Simulation summary

optPBE-vdW predicts that AsAuCa (P-6m2) (+4.5% uniaxial deformation along [1-100]) (remark: without LO-TO splitting) has a highest optical phonon frequency at Γ of 173 cm-1.

LDA gives As2NbSi2Ti (P4mm) an average DOS within approximately ±0.2 eV of the Fermi level of 0.301 states/eV per atom.

LDA predicts that Cu2CdSiS2Te2 (C2) (+1% uniaxial strain along [001]) has an E(ε) − E(0) of 0.355 meV atom⁻¹ and a uniaxial stress (+ tensile, − compressive) of 0.518 GPa.

r2SCAN+rVV10 predicts that Ba2NiAuAs2 (P-6m2) has an average DOS within approximately ±0.2 eV of the Fermi level of 0.560 states/eV per atom.